Simulation summary

Calculations on SiGe (F-43m) with S on 1.56% of the Si sites (3.7×10²⁰ cm⁻³) (ordered alloy, periodic array of neutral dopants, at the undoped r2SCAN lattice, site symmetry -43m, no spin-orbit coupling) with TASK on r2SCAN geometries (remark: not checked against measurements; another form is close in energy, and other methods may prefer it; its carriers are neither clearly free nor bound) yield a calculated centre of gravity of the impurity band in the band gap above the top of the valence band of 0.88 eV, a calculated E_min − E_VBM for the impurity band in the gap of 0.49 eV, a calculated E_max(in-gap impurity band) − Ev of 1.02 eV, an occupied fraction of the impurity-derived gap states of 98 %, a dopant (S) contribution to the in-gap defect band of 13 % and a weight on the first coordination shell of S of the impurity band (IB) within the bandgap of 43 %. With LAK on r2SCAN geometries, we obtain for Sb_Mg-doped MgZnO2 (Pmc2_1, 3.12% of Mg sites, 6.6×10^20 cm^-3) (atomically ordered alloy, neutral dopants on a regular lattice, r2SCAN cell of the dopant-free crystal, SOC off) (remark: not checked against measurements) a calculated centre of gravity of the impurity band in the band gap above the top of the valence band of 0.74 eV, a calculated E_min − E_VBM for the impurity band in the gap of 0.68 eV, a calculated E_max(in-gap impurity band) − Ev of 0.75 eV, an occupied fraction of the impurity-derived gap states of 100 %, a dopant (Sb) contribution to the in-gap defect band of 24 % and a weight on the first coordination shell of Sb of the impurity band (IB) within the bandgap of 56 %. With HSE06 on r2SCAN+rVV10 geometries, we obtain for 2H-WSe2:Zr (P63/mmc, [Zr] = 6.7×10²⁰ cm⁻³, 4.17% of W sites) (layered bulk, neutral dopants in a periodic supercell, undoped r2SCAN+rVV10 lattice parameters, without SOC) (remark: not checked against measurements; its carriers are neither clearly free nor bound; the valence band edge is ill-defined) a calculated centre of gravity of the impurity band in the band gap above the top of the valence band of 0.06 eV, a calculated E_min − E_VBM for the impurity band in the gap of 0.02 eV, a calculated E_max(in-gap impurity band) − Ev of 0.23 eV, an occupied fraction of the impurity-derived gap states of 25 %, a dopant (Zr) contribution to the in-gap defect band of 12 % and a weight on the first coordination shell of Zr of the impurity band (IB) within the bandgap of 12 %.